DFT results

crystal & symmetry & system & functional & remark & result \\
\hline
MgCd2SSe2 & Cmc21 & (010) surface, 3.6 Å film & HISS & - & electron affinity (EA) 3.1 eV \\
Rb2SiH5F & I4mm & - & DFT (r2SCAN) & - & calculated energy band gap 3.3 eV \\
NiHfAs2 & P4/nmm & (100) surface, 9.5 Å film & DFT (r2SCAN) & - & electron work function 4.5 eV \\
CsH2N & P21/m & (010) surface plane, 10.4 Å thick film & SCAN & doubtful: it includes the strain energy of another functional's geometry & surface energy σ 0.2 J/m^2 \\
AgInSe2 & R-3m & (11-20) surface plane, 9.9 Å thick film & DFT (PBEsol) & - & electron work function 4.7 eV \\
BaGa5 & P6/mmm & - & MACE-MPA-0 (machine-learned potential) & - & frequency of the lowest Γ-point optical mode (negative values denote imaginary frequencies) 38.09 cm-1 \\
Ta4MoS10 & R3m & vanadium substituting for tantalum (site 4 of 4), 25% V doping & HSE06+D3(BJ) & - & net spin magnetization integrated over the cell 2.558 μ_B; largest on-site spin moment 1.174 μ_B \\
BaCa2Mg2In2 & R-3m & - & MACE-MPA-0 (machine-learned potential) & - & C44 18.39 GPa; Poisson's ratio (Voigt–Reuss–Hill average) 0.219; isotropic aggregate VP 3.671 km s⁻¹; S-wave velocity of the polycrystalline material 2.202 km s⁻¹; Debye temperature derived from elastic moduli 226.7 K \\